ωB97M-V//ωB97X-D3(BJ) run on gaseous B(iPr)Cl2, name: dichloro(isopropyl)borane (remark: not checked against measurements) finished: adiabatic electron affinity = 0.05 eV, vertical detachment energy (VDE) of the anion = 1.09 eV
B2GP-PLYP-D3(BJ)//ωB97X-D3(BJ) run on gaseous SiH(NsBu2), name: (di-sec-butylamido)hydridosilicon (remark: not checked against measurements; more diffuse functions might bind the anion more) finished: adiabatic electron affinity = 0.06 eV, vertical detachment energy (VDE) of the anion = 0.18 eV
ωB97M-V//ωB97X-D3(BJ) run on gaseous (CH3)2NCNCH(CH3)2 (remark: not checked against measurements) finished: adiabatic electron affinity = 1.02 eV
B2GP-PLYP-D3(BJ)//ωB97X-D3(BJ) run on gaseous Si(iPr)Cl2, name: dichloro(isopropyl)silicon finished: adiabatic electron affinity = 2.16 eV
CCSD(T)//ωB97X-D3(BJ) run on gaseous SiHMe, name: hydrido(methyl)silicon finished: adiabatic electron affinity = 0.70 eV
ωB97M-V//ωB97X-D3(BJ) run on gaseous SiEt2, name: diethylsilicon finished: adiabatic electron affinity = 0.43 eV
PBE0-D3(BJ)//ωB97X-D3(BJ) run on gaseous GaMe2(OtBu), name: (tert-butoxo)dimethylgallium (remark: not checked against measurements; the ion is at best metastable) finished: adiabatic electron affinity = 0.06 eV, vertical detachment energy (VDE) of the anion = 1.02 eV
B2GP-PLYP-D3(BJ)//ωB97X-D3(BJ) run on gaseous In(NHMe), name: (methylamido)indium (remark: not checked against measurements; more diffuse functions might bind the anion more) finished: adiabatic electron affinity = 0.05 eV, vertical detachment energy (VDE) of the anion = 0.04 eV
ωB97M-V//ωB97X-D3(BJ) run on gaseous SnH3(SiMe3), name: trihydrido(trimethylsilyl)tin (remark: not checked against measurements; the ion is at best metastable) finished: adiabatic electron affinity = -0.43 eV, vertical detachment energy (VDE) of the anion = 0.83 eV
PBE0-D3(BJ)//ωB97X-D3(BJ) run on gaseous C6H5Br, name: bromobenzene (remark: not checked against measurements) finished: adiabatic electron affinity = 0.11 eV, vertical detachment energy (VDE) of the anion = 2.37 eV
PBE0-D3(BJ)//ωB97X-D3(BJ) run on gaseous GeF(dmamp), name: (1-dimethylamino-2-methyl-2-propoxo)fluorogermanium (remark: not checked against measurements; the ion is at best metastable; a dipole-bound anion wouldn't show in this basis) finished: EA_ad (rearranged anion structure) = -0.09 eV
B2GP-PLYP-D3(BJ)//ωB97X-D3(BJ) run on gaseous PhPO3H2, name: phenylphosphonic acid (remark: not checked against measurements; the ion is at best metastable) finished: adiabatic electron affinity = -0.17 eV, vertical detachment energy (VDE) of the anion = 0.22 eV
ωB97M-V//ωB97X-D3(BJ) run on gaseous C4H7 (SMILES [CH]1CCC1) (remark: not checked against measurements; the ion is at best metastable) finished: adiabatic electron affinity = -0.12 eV
PBE0-D3(BJ)//ωB97X-D3(BJ) run on gaseous RuMe(CO), name: carbonyl(methyl)ruthenium (remark: not checked against measurements; a ground state's spin is unsure) finished: adiabatic electron affinity = 1.15 eV, vertical detachment energy (VDE) of the anion = 1.89 eV
ωB97M-V//ωB97X-D3(BJ) run on gaseous Ge(NHMe)3, name: tris(methylamido)germanium (remark: not checked against measurements) finished: adiabatic electron affinity = 1.67 eV
CCSD(T)//ωB97X-D3(BJ) run on gaseous SeF5, name: selenium pentafluoride finished: adiabatic electron affinity = 5.17 eV
B2GP-PLYP-D3(BJ)//ωB97X-D3(BJ) run on gaseous Cu(acac)(NCMe), name: (acetonitrile)(acetylacetonato)copper (remark: not checked against measurements; the ion is at best metastable; a dipole-bound anion wouldn't show in this basis) finished: adiabatic electron affinity = -0.14 eV
r2SCAN-D4//ωB97X-D3(BJ) run on gaseous AlCpMe2, name: (cyclopentadienyl)dimethylaluminium (remark: not checked against measurements; the ion is at best metastable) finished: EA_ad (rearranged anion structure) = 0.13 eV, VDE (rearranged anion) = 1.19 eV
B2GP-PLYP-D3(BJ)//ωB97X-D3(BJ) run on gaseous B(NMe2)2, name: bis(dimethylamido)boron (remark: not checked against measurements; the ion is at best metastable) finished: adiabatic electron affinity = -0.17 eV, vertical detachment energy (VDE) of the anion = 0.14 eV
ωB97M-V//ωB97X-D3(BJ) run on gaseous Ge(CH2Ph)Cl2, name: (benzyl)dichlorogermanium (remark: not checked against measurements) finished: adiabatic electron affinity = 3.12 eV
PBE0-D3(BJ)//ωB97X-D3(BJ) run on gaseous SiH3, name: silyl radical (remark: this method's mean absolute error is over its lab check's limit) finished: adiabatic electron affinity = 1.32 eV
ωB97M-V//ωB97X-D3(BJ) run on gaseous SnF3(py), name: trifluoro(pyridine)tin (remark: not checked against measurements) finished: adiabatic electron affinity for forming the anion as weakly bound fragments = 3.59 eV
ωB97M-V//ωB97X-D3(BJ) run on gaseous MoO2Cl, name: chlorodioxomolybdenum (remark: not checked against measurements; a ground state's spin is unsure) finished: adiabatic electron affinity = 2.57 eV, vertical detachment energy (VDE) of the anion = 2.95 eV
ωB97M-V//ωB97X-D3(BJ) run on gaseous TaO(OH)3, name: trihydroxooxotantalum (remark: not checked against measurements; the ion is at best metastable) finished: adiabatic electron affinity = -0.23 eV, vertical detachment energy (VDE) of the anion = 1.27 eV